When tetragonal Hf2WCu (No. 123) is calculated with PBEsol, the Debye temperature derived from elastic moduli is 263.0 K.
When LaRuRhP2 (I-4m2) is calculated with PBEsol, the DOS within ~0.2 eV of EF is 0.442 states/eV per atom, the G_Hill is 61.59 GPa, the Young's modulus (Voigt–Reuss–Hill average) is 158.9 GPa, the C11 is 283.8 GPa, the C12 is 124.5 GPa and the C13 is 81.55 GPa.
We ran r2SCAN on trigonal ordered TaTe1.5Se0.5 (No. 164) (remark: doubtful: it includes the strain energy of another functional's geometry) and found that its mixing energy relative to TaSe2 and TaTe2 in the P-3m1 structure is 6.120 meV per atom.
When Ta4Pt (Fmmm) is calculated with HSE06, the atomic volume is 17.5 Å³ per atom.
We ran r2SCAN+rVV10 on CdSn2I6 (C2/m) (-1% uniaxial strain along [100]) and found that its maximum first-shell bond length around cadmium is 3.036 angstrom and its mean transverse normal strain is 0.331 %.
We ran r2SCAN on tetragonal La4In2O (No. 139) and found that its DOS within ~0.2 eV of EF is 0.592 states/eV per atom.
We ran r2SCAN on trigonal ordered In0.25Al0.75Sb0.5P0.5 (No. 156) (+1.5% strain along [1-100], no Poisson relaxation) (remark: without LO-TO splitting) and found that its highest phonon wavenumber at q = 0 (without LO–TO splitting) is 431 1/cm.
We ran WC on rhombohedral TlBiF4 (No. 166) and found that its directionally averaged hole effective mass (harmonic mean) is 3.778 mₑ.
When BaMgSnSe4 (P4/nbm) is calculated with r2SCAN, the mass density is 4.441 g/cc, the mean nearest-neighbour (NN) spacing is 2.681 angstrom, the lattice parameter along the a axis is 8.148 angstrom, the lattice parameter c is 6.716 angstrom and the mean bond length between the Sn site and its 4 nearest neighbours is 2.544 angstrom.
We ran PBEsol on rhombohedral BaHfP2 (No. 166) and found that its DOS within ~0.2 eV of EF is 0.192 states/eV per atom and its mean Fermi velocity ⟨vF⟩ is 5.635 10⁵ m/s.
When ZnSb2S (R3m) is calculated with PBEsol+D3 (remark: doubtful: the gap is so narrow that the bands may be inverted), the directionally averaged hole effective mass (harmonic mean) is 0.154 mₑ.
We ran r2SCAN on monoclinic MgCd2STe2 (No. 5) and found that its largest normal-mode wavenumber at the simulation cell's Brillouin-zone center is 295.6 1/cm.
We ran HSE06 on AlSb (P63/mmc) (+2% biaxial strain in the (0001) plane, other dimensions held) and found that its wavenumber of the lowest-lying optical phonon at the Brillouin zone centre (negative if imaginary) is 95.76 1/cm.
We ran BEEF-vdW on tetragonal Sc2Te (No. 139) (under biaxial strain of +3% in the (001) plane) and found that its DOS within ~0.2 eV of EF is 1.171 states/eV per atom, its energy relative to the unstrained structure is 12.65 meV per atom and its average in-plane stress (σxx + σyy)/2 (tensile > 0) is 2.728 GPa.
We ran GFN1-xTB (tight binding) on trigonal ZrSnPt3Se10 (No. 156) (pressurized to 6 GPa) and found that its atomic volume is 18.7 Å³ per atom.
When tetragonal K2SrSiO4 (No. 121) is calculated with SOGGA11 (remark: without LO-TO splitting), the highest phonon wavenumber at q = 0 (without LO–TO splitting) is 856 1/cm.